Simulation summary

- Ni₄GdB (P6/mmm): DFT-r2SCAN density 9.09 g/cm³, energy above competing phases -22 meV/atom, cohesive energy 5.24 eV/atom, states at Fermi level 0.36 per eV per atom
- WC-type VN: DFT-r2SCAN density 6.36 g/cm³, energy above competing phases -188 meV/atom, cohesive energy 6.09 eV/atom, states at Fermi level 0.10 per eV per atom; vs expt.: VN (NaCl type, Fm-3m): cohesive energy = 6.34 eV per atom; VN (rock-salt (B1), Fm-3m): density = 6.13 g/cm³ (theoretical density from lattice constant)
- Ba2NdCu3O6 (P4/mmm): DFT-r2SCAN density 6.49 g/cm³, energy above competing phases -18 meV/atom, states at Fermi level 0.12 per eV per atom
- Rb2TeS4 (C2): r2SCAN+rVV10 density 3.05 g/cm³, energy above competing phases 106 meV/atom, cohesive energy 3.00 eV/atom
- Sc₅Si₂Te₂ (Cmce): DFT-r2SCAN density 4.61 g/cm³, energy above competing phases 1 meV/atom, cohesive energy 4.84 eV/atom, states at Fermi level 0.61 per eV per atom
- TiCr₂Sc₂O₈ (C2/m): DFT-r2SCAN density 4.36 g/cm³, cohesive energy 6.43 eV/atom
- Al₁₀MgO₁₆ (R3m): DFT-r2SCAN density 3.64 g/cm³, energy above competing phases 30 meV/atom, cohesive energy 6.34 eV/atom
- BiHgAs (C2/m): r2SCAN+rVV10 density 10.15 g/cm³, energy above competing phases 54 meV/atom, cohesive energy 2.09 eV/atom, states at Fermi level 0.13 per eV per atom
- Ni₂TlS₂ (I4/mmm), spin polarization neglected: DFT-r2SCAN density 7.04 g/cm³, cohesive energy 3.85 eV/atom, states at Fermi level 0.874 per eV per atom
- Sn₅GaMn₆Zr (P6̄m2): DFT-r2SCAN density 7.63 g/cm³, energy above competing phases 18 meV/atom, cohesive energy 3.56 eV/atom, states at Fermi level 0.57 per eV per atom
- RbTe4 (Pbcm): r2SCAN+rVV10 density 4.90 g/cm³, energy above competing phases 47 meV/atom, cohesive energy 2.57 eV/atom
- NiFeP (P6̄2m): DFT-r2SCAN density 7.16 g/cm³, energy above competing phases 12 meV/atom, cohesive energy 4.66 eV/atom, states at Fermi level 0.42 per eV per atom
- TaFeO₄ (I4₁md): r2SCAN+U density 7.47 g/cm³, energy above competing phases 19 meV/atom
- rock salt BaO (Fm3̄m): r2SCAN+rVV10 density 6.06 g/cm³, energy above competing phases -513 meV/atom, cohesive energy 5.37 eV/atom; vs expt.: density = 6.02 g/cm³ (halite type), cohesive energy = 984 kJ/mol, or 5.1 eV per atom (heats of formation)
- FeNaF₄ (P2₁/c): r2SCAN+U density 3.35 g/cm³, energy above competing phases -8 meV/atom; vs expt.: density = 3.28 g/cm³ (NaNbO2F2 type, single crystal, measured density)
- FeGdB₄ (Pbam): DFT-r2SCAN density 7.27 g/cm³, energy above competing phases -2 meV/atom, cohesive energy 6.12 eV/atom, states at Fermi level 0.20 per eV per atom